Simulation summary

r2SCAN+rVV10 run on PbGa2Se2S2 (Cccm) finished: average Bader volume per Pb atom = 25.0 Å3, average Bader volume per Ga atom = 12.9 Å3, average Bader volume per Se atom = 31.3 Å3, average Bader volume per S atom = 28.5 Å3
DFT-r2SCAN run on Co(IO3)2 (P21) finished: average Bader volume per Co atom = 9.1 Å3, average Bader volume per I atom = 16.5 Å3, average Bader volume per O atom = 15.1 Å3
DFT-r2SCAN run on WNi2Cu (P4/mmm) finished: zz component of the W electric-field-gradient tensor in its principal axis system = 4.53 ×10²¹ V/m², EFG asymmetry parameter η at the W site = 0.00, zz component of the Ni electric-field-gradient tensor in its principal axis system = -0.22 ×10²¹ V/m², EFG asymmetry parameter η at the Ni site = 0.00, Ni NQCC (absolute value) = 0.871 MHz, highest-frequency Ni NQR line = 0.436 MHz
DFT-r2SCAN run on RuZn3 (I4/mmm) finished: zz component of the Ru electric-field-gradient tensor in its principal axis system = -9.23 ×10²¹ V/m², EFG asymmetry parameter η at the Ru site = 0.00, Ru NQCC (absolute value) = 103 MHz, highest-frequency Ru NQR line = 30.8 MHz
r2SCAN shifted to the HSE06 gap + spin-orbit coupling run on SrRaPo2 (R-3m) finished: computed onset energy in excess of the band gap E_g = 0.14 eV, direct absorption edge (α = 10 μm⁻¹) = 2.14 eV, direct absorption coefficient at 589 nm = 9.6 per μm, theoretical maximum power conversion efficiency of a 0.5 μm thick solar cell from direct absorption = 27.4 %
DFT-r2SCAN run on Cr5B3 (I4/mcm) finished: plasma frequency = 4.39 eV, root-mean-square Fermi velocity = 3.10 ×10⁵ m/s, ρ_0 × λ = 8.33 ×10⁻¹⁶ Ω m², lowest plasma frequency ω_p = 4.19 eV, maximum plasma energy ħω_p = 4.76 eV, figure of merit ρλ along the optimal transport axis = 7.41 ×10⁻¹⁶ Ω m²
r2SCAN shifted to the HSE06 gap run on Na3In3IrO8 (R-3m) finished: computed onset energy in excess of the band gap E_g = 0.12 eV, direct absorption edge (α = 10 μm⁻¹) = 3.61 eV, direct absorption coefficient at 589 nm = 0.55 per μm, theoretical maximum power conversion efficiency of a 0.5 μm thick solar cell from direct absorption = 16.3 %
DFT-r2SCAN run on BaPd4B (P6/mmm) finished: density of electronic states at ε_F = 0.26 per eV per atom
r2SCAN shifted to the HSE06 gap run on CuNa2RbO2 (I4mm) finished: direct absorption edge (α = 1 μm⁻¹) = 4.18 eV, computed onset energy in excess of the band gap E_g = 0.90 eV, direct absorption edge (α = 10 μm⁻¹) = 5.25 eV, direct absorption coefficient at 589 nm = 0.00 per μm, theoretical maximum power conversion efficiency of a 0.5 μm thick solar cell from direct absorption = 0.1 %
DFT-r2SCAN run on CePd2Sn2 (P21/m) finished: 5d-projected local density of states at the Fermi level per eV per cerium atom = 0.74, 4f-projected local density of states at the Fermi level per eV per cerium atom = 0.53, 4d-projected local density of states at the Fermi level per eV per palladium atom = 0.24, 5s-projected local density of states at the Fermi level per eV per tin atom = 0.052, 5p-projected local density of states at the Fermi level per eV per tin atom = 0.43
DFT-r2SCAN run on Sn2InMgBa (I-4m2) finished: 5d-projected local density of states at the Fermi level per eV per barium atom = 0.35, 5s-projected local density of states at the Fermi level per eV per indium atom = 0.11, 5p-projected local density of states at the Fermi level per eV per indium atom = 0.24, 5s-projected local density of states at the Fermi level per eV per tin atom = 0.075, 5p-projected local density of states at the Fermi level per eV per tin atom = 0.43
r2SCAN+U run on FeBiCa2O6 (C2/m) finished: maximum spin moment within an atomic sphere = 3.96 μB